## (101)-oriented α-cristobalite SiO₂ with a single-silanol surface concentration of 4.9 × 10¹⁴ cm⁻², C atom (in C3H10NOSi; bonded to 3 H and N; one of 2 alike) of the adsorbed product of the step O-SiMe2(NMe2)* + H2O → O-SiMe(NMe2)(OH)* + CH4 (earlier: SiMe2(NMe2)2 binds at O-H and loses NMe2 as HNMe2), surface coverage 0.61 nm⁻²
HSE06 ΔSCF on r²SCAN+rVV10 geometries results
remark: not checked against measurements; the product may have lower forms
ΔBE(C 1s) relative to C bonded to 3 H and 1 N in Me2Si(NMe2)2(g): 0.03 eV

## bare monoclinic HfO2(001), C atom (bonded to O, and to O and Hf of the surface) of intact adsorbed CO, coverage 0.95 per nm²
HSE06 ΔSCF on r²SCAN+rVV10 geometries results
remark: not checked against measurements; the surface is metastable, as it has a lower form; a bond of the surface opens; less sure, as electrons probably drifted into a level that the hole pulls down
C 1s binding energy shift relative to C bonded to O in gas-phase CO: -3.03 eV

## adsorbate-free β-Si₃N₄(0001), C atom (in C2F2; bonded to F and C, and to N of the surface) of reacted hexafluorobutadiene (split into C2F3 (on N and Si), C2F2 (on N and Si) and F (on Si)), surface coverage 0.67 nm⁻²
HSE06 ΔSCF on r²SCAN+rVV10 geometries results
remark: not checked against measurements; the surface is metastable, as it has a lower form; other products may be lower
C 1s core-level shift with respect to C bound to 2 F and another C in gaseous C₄F₆: -2.90 eV